H-terminated Si(111) (one H per surface Si atom), band of the antisymmetric Hf-N stretch of N bonded to two C and Hf (mixed with the rock of CH3 bonded to C; skeletal bend at N bonded to two C and Hf; one mode per cell) at the reacting site after the step Si-H* + Hf(NEtMe)4 → Si-Hf(NEtMe)3* + HNEtMe, 1.2 nm² supercell; r²SCAN+rVV10 (remark: the product may have lower forms); harmonic wavenumber 582 1/cm; harmonic frequency with H replaced by D 507 1/cm
alpha-quartz silicon(IV) oxide, Va_O–C_Si complex, charge +2, C1 symmetry, local vibrational mode: the highest of 2 found about its light atoms, mainly a stretch of O-C; PBEsol at r²SCAN's lattice (remark: its lab check passed, but had no case like this; further local modes may be missing); harmonic wavenumber 1523 1/cm
InGaZnO4 (indium gallium zinc oxide) (P2/m, monoclinic), Si_Ga–N_O complex, Ga and Zn ordered in rows, charge +2, C1 symmetry, local vibrational mode: the 3rd highest of 3; PBEsol at r²SCAN's lattice (remark: its lab check passed, but had no case like this); harmonic wavenumber 790 1/cm
adsorbate-free Ru(0001), band of the C-H stretch of CH3 bonded to Ru and Si (the 3rd highest in wavenumber of 3 such; one mode per cell) at the reacting site before the step Cl* + SiMe3* → SiMe3Cl (earlier: SiMe3Cl dissociates at its bond to Cl), 1.0 nm² supercell; r²SCAN+rVV10 (remark: such values missed their lab check in r2SCAN+rVV10); harmonic wavenumber 2590 1/cm; Morse-corrected vibrational frequency 2460 1/cm; harmonic frequency with H replaced by D 1892 1/cm